{"formula": "Sr2MgIr4Sb3", "sg": "C222", "xc": "DFT-PBEsol", "electronic density of states near the Fermi level (within about 0.4 eV) [states/eV per atom]": 0.515}
{"formula": "La3YPt8", "sg": "Cm", "case": "Ni substituting for Pt (site 1 of 4), 1 in 24", "xc": "DFT-PBEsol", "electronic density of states near the Fermi level (within about 0.4 eV) [states/eV per atom]": 0.509}
{"formula": "hexagonal MnCoGe", "case": "gallium-for-germanium substitution (Ga_Ge), 1 in 12", "xc": "HSE12s", "remark": "doubtful: the cells may be in different spin or electronic states, so their differences needn't come from the stated change", "electronic density of states near the Fermi level (within about 0.4 eV) [states/eV per atom]": 0.288, "spin polarization near EF [%]": -10.12, "M_tot per cell [Bohr magnetons]": 61.78, "largest on-site spin moment [Bohr magnetons]": 4.085}
{"formula": "tungsten diarsenide", "sg": "C2/m", "case": "platinum-for-tungsten substitution (Pt_W), 5% Pt", "xc": "DFT-r2SCAN", "electronic density of states near the Fermi level (within about 0.4 eV) [states/eV per atom]": 0.375}
{"formula": "Ag2HgSiSe3Te", "sg": "Cm", "case": "antimony-for-selenium substitution (Sb_Se) (site 2 of 2), 1 in 12", "xc": "DFT-PBEsol", "electronic density of states near the Fermi level (within about 0.4 eV) [states/eV per atom]": 0.200}
{"formula": "WSn3S4Se4", "sg": "R3m", "xc": "HISS", "electronic density of states near the Fermi level (within about 0.4 eV) [states/eV per atom]": 0.322}
{"formula": "PdCu5", "sg": "Cmmm", "case": "zinc-for-palladium substitution (Zn_Pd), 25% Zn", "xc": "HSE03", "electronic density of states near the Fermi level (within about 0.4 eV) [states/eV per atom]": 0.229}
{"formula": "Ba2IrGaN", "sg": "P4/mmm", "case": "Sr substituting for Ba, 1 in 12", "xc": "r2SCAN+SOC", "electronic density of states near the Fermi level (within about 0.4 eV) [states/eV per atom]": 0.582}